Computed values

- KIn2F7 (Cmmm): DFT-PBEsol Debye temperature from elastic constants 316.6 K
- tetragonal Al2PtPd5 (I4/mmm): EAM (force field) Debye temperature from elastic constants 292.6 K
- Nb2S3 (C2/m): MACE-MPA-0 (machine-learned potential) Debye temperature from elastic constants 367.9 K
- YScNb2O8 (P2): MACE-MPA-0 (machine-learned potential) Debye temperature from elastic constants 373.5 K
- orthorhombic Zn2AuCu5Ba8 (Fmm2): PET-OMAD-S (machine-learned potential) (remark: doubtful: it relaxed to a cell whose proportions differ from the given one's by over 8%) Debye temperature from elastic constants 135.3 K
- BaSrIrBiO6 (P1): MACE-MPA-0 (machine-learned potential) Debye temperature from elastic constants 283.5 K
- orthorhombic PtKRbTe2 (Imm2): DFT-HSE06 Debye temperature from elastic constants 138.3 K
- orthorhombic Ru5Mo2W (Fmm2): DFT-r2SCAN Debye temperature from elastic constants 465.3 K
- tetragonal In2CdAlAg4La2 (P4mm): MACE-MPA-0 (machine-learned potential) Debye temperature from elastic constants 131.4 K
- monoclinic AuRbK3Br2Cl (Pm): DFT-r2SCAN Debye temperature from elastic constants 153.0 K
- Zr3Pt3ZnAl2 (Amm2): DFT-PBEsol Debye temperature from elastic constants 283.5 K
- monoclinic Cu2Ca4SO5 (C2/m): MACE-MPA-0 (machine-learned potential) Debye temperature from elastic constants 470.8 K
- monoclinic PdLa4PS2 (P2/m): HISS Debye temperature from elastic constants 279.4 K
- monoclinic ordered CdSiP1.5As0.5 (C2): DFT-PBEsol Debye temperature from elastic constants 354.5 K
- Ru2Ni3AlSi4 (Cmmm): DFT-r2SCAN Debye temperature from elastic constants 466.3 K
- tetragonal Fr2PoCl4Br2 (I4/mmm): DFT-PBEsol Debye temperature from elastic constants 108.8 K
- TaVGa (Imma): DFT-PBEsol Debye temperature from elastic constants 416.9 K
- monoclinic ordered Hf0.75Zr0.25PdGe (Pm): DFT-r2SCAN Debye temperature from elastic constants 354.5 K
- PtAl2In2Ga (P-4m2): MACE-MPA-0 (machine-learned potential) Debye temperature from elastic constants 208.4 K
- TaPt3Ni (C2/c): DFT-PBEsol Debye temperature from elastic constants 322.6 K
- triclinic ordered NaInAs0.75P0.25 (P1): DFT-HSE06 Debye temperature from elastic constants 212.1 K
- monoclinic Bi2AuAg7In4Sb2 (Cm): PET-OMAD-S (machine-learned potential) Debye temperature from elastic constants 145.7 K
- Sc3Ta2NbC6 (C2/m): DFT-PBEsol Debye temperature from elastic constants 691.5 K
- Ta6WMo5 (Immm): DFT-PBEsol Debye temperature from elastic constants 321.0 K
- rhombohedral RuFeK2S6 (R3m): DFT-r2SCAN Debye temperature from elastic constants 270.5 K
- tetragonal ordered AgCl0.5I0.5 (I-42d): DFT-PBEsol Debye temperature from elastic constants 101.0 K
- LaBiO3 (P21/c): DFT-PBEsol Debye temperature from elastic constants 246.9 K
- CsRbH2Br3Cl (C2): DFT-r2SCAN Debye temperature from elastic constants 132.6 K
- rhombohedral Ag3K3SbAs (R3m): DFT-PBEsol Debye temperature from elastic constants 168.0 K
- monoclinic Zn3Hg3S4Te2 (Cm): Stillinger-Weber (force field) Debye temperature from elastic constants 232.0 K
- orthorhombic ordered Mg0.4Zn0.6S0.8Se0.2 (Imm2): DFT-PBEsol Debye temperature from elastic constants 318.2 K
- Nb2MoAl (Ama2): PET-OMAD-S (machine-learned potential) Debye temperature from elastic constants 397.6 K